r2SCAN+rVV10 run on Ru_4/CH3–Si(111) (one CH3 on each top-layer Si atom), lowest form found, unreacted with the surface (remark: this method missed its lab check; may include a change of the surface itself; an atom lies within the surface; includes the cost of raising sunken adatoms to the surface) finished: binding energy per atom against isolated adatoms (positive if bound) = -1.97 eV
r2SCAN + Landauer transport run on P at the (10-11)[1-210] symmetric tilt grain boundary in hcp Ru, substituting for Ru, 1.52 solute atoms per nm² (remark: this method missed its lab check on pure metals' clean boundaries; may not be converged) finished: specific resistance added to the clean boundary's = 0.177 fΩ m², specific resistance = 0.461 fΩ m², mean electron reflection probability = 42.8 %, Landauer conductance per area = 0.9288 ×10¹⁵ S/m²
CCSD(T)//ωB97X-D3(BJ) run on electron-impact ion-pair formation from gas-phase AsFBr giving AsF⁺ and Br⁻ (remark: not checked against measurements) finished: thermochemical threshold energy at 0 K = 8.70 eV
r²SCAN run on Si-doped t-ZrO2 (P42/nmc) with 6.25% cation substitution and 3.12% of O sites vacant, the vacancies left uncompensated, stress-free, one quasi-random Zr30Si2O62 cell (remark: the same calculation in r2SCAN+rVV10 missed its lab check) finished: energy relative to the polar Pca21 phase = -22.1 meV per formula unit
PBEsol run on MoSi2, ledge along [1-10] on the (110)-oriented surface, C11b structure, unreconstructed, one layer high, from the vicinal (2 2 -1) surface with terraces 15.6 Å wide, lowest-energy edge termination in PBEsol at midway chemical potentials, whose least coordinated atom is Si with 5 neighbours, with 1 more Si atom per period than the crystal and its terraces would have finished: lowering of the step energy by relaxation (per period) = 102 meV, number of missing neighbours per period (within 3.13 Å, beyond the terraces') = 4, step period = 4.51 Å, step height = 2.26 Å
r²SCAN run on amorphous InGaZnO_x (In/Ga/Zn molar ratio 2/2/1), 14 Zn atoms, defect-free, quenched sample 4 (remark: such values missed their lab check; a learned potential made the glass) finished: mean size of the quadrupole coupling C_Q of ⁶⁷Zn (over all) = 17.9 MHz, mean size of the quadrupole coupling C_Q of ⁶⁷Zn (over the 8 bonded to 4 O) = 18.2 MHz, mean size of the quadrupole coupling C_Q of ⁶⁷Zn (over the 6 bonded to 5 O) = 17.5 MHz
HISS run on alpha-quartz SiO2 (P3_221, trigonal), Ga_Si, net spin 2 μB at charge +1 and 1 μB at charge 0, in a metastable form at charge 0 finished: mass-weighted displacement ΔQ between the charge states (+1/0) = 2.43 amu^½ Å, largest displacement of an atom between the charge states (+1/0) = 0.19 Å
ωB97M-V/SMD//B3LYP-D4 run on the aqueous cleavage of the Si-O bond of Si(OH)3-OSiH3 (a cluster model of SiO2) by water (helped by ethylenediamine), 3 further explicit waters, etchant at 1 mol/L, associative path (remark: this method missed its lab check) finished: Gibbs energy of the reactant complex relative to the separated reactants (25 °C) = 0.1 kJ/mol, Gibbs energy of the first transition state relative to the separated reactants (Si-O forms and 2 H transfers, 25 °C) = 46.6 kJ/mol, Gibbs energy of the intermediate relative to the separated reactants (adduct, 25 °C) = 27.4 kJ/mol, Gibbs energy of the second transition state relative to the separated reactants (Si-O breaks, 25 °C) = 48.8 kJ/mol, Gibbs energy of the product complex relative to the separated reactants (25 °C) = 11.6 kJ/mol